DFT results

As3Ga3N4Sb2 [P3m1] by DFT-LDA (remark: doubtful: it includes the strain energy of another functional's geometry) => heat of formation 0.01 eV/atom
TlInClBr [P4mm], -1% uniaxial strain along [001] by GGA-PBE => CBM effective mass 0.25 m₀
AlGaN₂ [P6̄m2] by GGA-PBE (remark: without LO-TO splitting) => highest phonon wavenumber at q = 0 (without LO–TO splitting) 658 1/cm
B2 ZnY [Pm3̄m] by GGA-PBE => mass per unit volume 5.617 g/cm3, average nearest-neighbor distance 3.094 Å, cell parameter a 3.573 Å, avg. NN distance at the Zn site (8 neighbors) 3.094 Å; vs experimental value: a = 3.577 Å (CsCl type, 298 K)
BaTe2 [I4/mcm], -1% biaxial strain in the (001) plane by r²SCAN => calculated bandgap 0.69 eV
Ti [Fm-3m] by revPBE => elastic tensor component C44 60.26 GPa, VRH Poisson's ratio 0.343, vL (polycrystal) 5.858 km s⁻¹, transverse acoustic velocity vT in polycrystalline form 2.862 km s⁻¹, elastic Debye temperature θD 367.4 K; vs experimental value: Ti (P63/mmc): Poisson's ratio 0.34 (>99% purity), longitudinal speed of sound 6.1 km/s (isotropic), transverse speed of sound 3.1 km/s (isotropic); Ti (phase not stated): Debye temperature 420 K (calorimetric, from low-temperature heat capacity)
Hf₂SnSiO₈ [Immm] by mBJ => calculated bandgap 3.75 eV
Ta₆W [Fmmm] by PET-OMat-S (machine-learned potential) (remark: without LO-TO splitting) => highest phonon wavenumber at q = 0 (without LO–TO splitting) 161 1/cm
rutile-type ZrO₂ by MACE-MPA-0 (machine-learned potential) => relative energy vs. the C2/m polymorph -4.07 meV per atom
GeSi₃C₆ [R3m] by rev-vdW-DF2 => heat of formation 0.68 eV/atom
Ni₇Si₄ [P6̄m2], under biaxial strain of +1% in the (0001) plane by DFT-LDA => mean density of states in a window of roughly ±0.4 eV centred on EF 0.476 states/eV per atom, elastic strain energy 3.516 meV per atom, mean in-plane normal stress in the tension-positive convention 5.007 GPa
Cd₃Zn₂Mg₃Se₈ [Pm], at the lattice parameters of Mg₃Zn₂Cd₃S₈ by DFT-LDA => CBM effective mass 0.10 m₀